Computed values

[HISS] ZrHfO₄ (Pc, no. 7), Au_Hf defect, N↑ − N↓ equivalent to 0 μB at q = -1 and 1 μB at q = -2 (remark: the host also self-traps holes; such values missed their lab check): luminescence band width at 0 K for capture of a hole by the defect with charge -2 = 0.62 eV
[HISS] wurtzite AlN (P63mc), W on Al's site, net spin 1 μB at charge +2 and 2 μB at charge +1 (remark: such values missed their lab check): free-to-bound emission linewidth at 0 K (electron capture in charge state +2) = 0.54 eV, luminescence band width at 0 K for capture of a hole by the defect with charge +1 = 0.53 eV
[DD-r2SCAN] 4H-SiC (P63mc), S on C's site next to a vacancy of C, on the hexagonal site of C and the quasi-cubic site of C, net spin 1 μB at charge +3 and 0 μB at charge +2 (remark: the pair isn't bound at some charges; such values missed their lab check): free-to-bound emission linewidth at 0 K (electron capture in charge state +3) = 0.42 eV
[DD-r2SCAN] monoclinic HfO2 (P21/c), C on O's site next to Si on Hf's site, on the O site with 4 Hf neighbours at a mean 2.20 Å, net spin 1 μB at charge -1 and 0 μB at charge -2 (remark: one charge is never the lowest (negative U); the host also self-traps holes; such values missed their lab check): luminescence band width at 0 K for capture of a hole by the defect with charge -2 = 0.52 eV
[HISS] cubic diamond (C), Cd_C defect, N↑ − N↓ equivalent to 2 μB at q = 0 and 1 μB at q = -1 (remark: such values missed their lab check): free-to-bound emission linewidth at 0 K (electron capture in charge state 0) = 0.21 eV, luminescence band width at 0 K for capture of a hole by the defect with charge -1 = 0.20 eV
[DFT-HSE06] monoclinic ZrO2 (P21/c), vanadium (V, which isn't a vacancy) on Zr's site, net spin 1 μB at charge 0 and 2 μB at charge -1 (remark: the host also self-traps holes; such values missed their lab check): luminescence band width at 0 K for capture of a hole by the defect with charge -1 = 0.47 eV
[HISS] hexagonal La2O3 (P-3m1), Co on La's site, net spin 5 μB at charge +3 and 6 μB at charge +2 (remark: the same atoms are lower as another defect; may be a broken-symmetry spin state; the spin is unsure; such values missed their lab check): free-to-bound emission linewidth at 0 K (electron capture in charge state +3) = 0.48 eV
[DD-r2SCAN] β-Si3N4 (P63/m), B on Si's site next to a vacancy of N, on the N site with 3 Si neighbours at a mean 1.73 Å, net spin 0 μB at charge 0 and 1 μB at charge -1 (remark: one charge is never the lowest (negative U); such values missed their lab check): free-to-bound emission linewidth at 0 K (electron capture in charge state 0) = 0.53 eV, luminescence band width at 0 K for capture of a hole by the defect with charge -1 = 0.56 eV